Simulation summary

Within r²SCAN, Zr2CoSi2(010) surface (space group C2/m, no. 12) (3.8 Å thick) is found to have a specific surface energy of 2.45 J m-2. TaZn3(0001) surface (space group P63/mmc, no. 194) (15.5 Å thick) was studied in DFT-LDA (remark: doubtful: it includes the strain energy of another functional's geometry), where its specific surface energy equals 2.34 J m-2. The (10-10) surface of Sc3Pt2Ag3 (space group P-62m) (18.8 Å film) was studied in SevenNet-l3i5 (machine-learned potential), where its specific surface energy equals 1.35 J m-2. ordered Cd0.2Zn0.8S(100) surface (space group Imm2, no. 44) (5.8 Å thick) was studied in r2SCAN+D3(BJ), where its specific surface energy equals 0.70 J m-2. CaRuRhC2(100) surface (space group I-4m2, no. 119) (3.7 Å thick) was studied in r²SCAN, where its specific surface energy equals 1.31 J m-2. The (110) surface of CsO (space group Cmce) (10.6 Å film) was studied in HSE, where its specific surface energy equals 0.18 J m-2. Within MACE-MPA-0 (machine-learned potential), NdCoSi3(100) surface (space group I4mm, no. 107) (8.1 Å thick) is found to have a specific surface energy of 1.34 J m-2. Within MS-B86bl, Hf6PtP2(10-10) surface (space group P-62m, no. 189) (12.7 Å thick) (remark: doubtful: it includes the strain energy of another functional's geometry) is found to have a specific surface energy of 1.67 J m-2. Within r²SCAN, the (10-11) surface of Mo2Al (space group P-3m1) (6.6 Å film) is found to have a specific surface energy of 2.54 J m-2. Within HSE, the (110) surface of Zr2Ni2In (space group Cmmm) (3.8 Å film) (remark: doubtful: it includes the strain energy of another functional's geometry) is found to have a specific surface energy of 1.95 J m-2. Within r²SCAN, the (100) surface of CuSn4 (space group P4/nbm) (12.6 Å film) (remark: doubtful: the cells may differ in a second way, such as a distortion that only some of them made, so their differences needn't come from the stated change) is found to have a specific surface energy of 0.49 J m-2. The (11-20) surface of Ru6Pt (space group R-3m) (4.0 Å film) was studied in HSE (remark: doubtful: it includes the strain energy of another functional's geometry), where its specific surface energy equals 2.81 J m-2. Within r²SCAN, ThCr2Si2-type BaRu2As2(101) surface (11.8 Å thick) is found to have a specific surface energy of 1.32 J m-2. Within DFT-LDA, the (10-11) surface of Pt2Sn3 (space group R-3c) (11.1 Å film) (remark: doubtful: it includes the strain energy of another functional's geometry) is found to have a specific surface energy of 1.28 J m-2. Within r²SCAN, the (11-20) surface of ZrCuAl (space group P-6m2) (8.4 Å film) is found to have a specific surface energy of 2.00 J m-2. Within DFT-LDA, Ag3Sn(100) surface (space group Imm2, no. 44) (4.7 Å thick) (remark: doubtful: it includes the strain energy of another functional's geometry) is found to have a specific surface energy of 1.07 J m-2. Within rev-vdW-DF2, Pt2Cu13(100) surface (space group P-1, no. 2) (10.6 Å thick) (remark: doubtful: it includes the strain energy of another functional's geometry) is found to have a specific surface energy of 1.81 J m-2. ordered In0.2Al0.8P(100) surface (space group I-4, no. 82) (17.5 Å thick) was studied in r²SCAN, where its specific surface energy equals 1.72 J m-2. Within HSE, CoAu3Al6(11-20) surface (space group P3m1, no. 156) (8.5 Å thick) (remark: doubtful: it includes the strain energy of another functional's geometry) is found to have a specific surface energy of 1.17 J m-2. ordered In0.4Al0.6P0.4As0.6(100) surface (space group Imm2, no. 44) (6.1 Å thick) was studied in SevenNet-0 (machine-learned potential), where its specific surface energy equals 0.57 J m-2. The (11-20) surface of CuHfNS (space group R-3m) (3.6 Å film) was studied in r²SCAN, where its specific surface energy equals 1.15 J m-2. KCuH2(110) surface (space group C2/m, no. 12) (12.5 Å thick) was studied in PBEsol+D3(BJ) (remark: doubtful: it includes the strain energy of another functional's geometry), where its specific surface energy equals 0.69 J m-2. Within HSE, CaAuAgIn(110) surface (space group F-43m, no. 216) (4.9 Å thick) (remark: doubtful: it includes the strain energy of another functional's geometry) is found to have a specific surface energy of 0.60 J m-2. Within HSEsol, Cs2AuH5(100) surface (space group I4mm, no. 107) (9.3 Å thick) (remark: doubtful: it includes the strain energy of another functional's geometry) is found to have a specific surface energy of 0.15 J m-2. Within PET-OMAD-S (machine-learned potential), Pd2In(110) surface (space group C2/m, no. 12) (3.7 Å thick) is found to have a specific surface energy of 1.51 J m-2. Sr3Al2Si2(010) surface (space group Immm, no. 71) (4.8 Å thick) was studied in GGA-PBEsol, where its specific surface energy equals 0.81 J m-2. Within r2SCAN+D3(BJ)-ATM, Sc5SiTe4(100) surface (space group I4/m, no. 87) (9.1 Å thick) (remark: doubtful: it includes the strain energy of another functional's geometry) is found to have a specific surface energy of 1.01 J m-2. Within rigid-ion Morse (force field), the (10-10) surface of NiAs-type BaO (space group P63/mmc) (16.2 Å film) is found to have a specific surface energy of 0.85 J m-2. The (001) surface of Hf2Co3Si4 (space group P21/c) (9.6 Å film) was studied in r²SCAN, where its specific surface energy equals 2.40 J m-2. Within MACE-MPA-0 (machine-learned potential), the (010) surface of W4Mo2C3 (space group Cm) (13.5 Å film) is found to have a specific surface energy of 3.32 J m-2. Within r²SCAN, the (010) surface plane of scrutinyite (lead(IV) oxide) (8.9 Å thick) is found to have a specific surface energy of 1.06 J m-2. Mg2Si3O8(110) surface (space group C2/m, no. 12) (14.2 Å thick) was studied in HSE, where its specific surface energy equals 1.34 J m-2.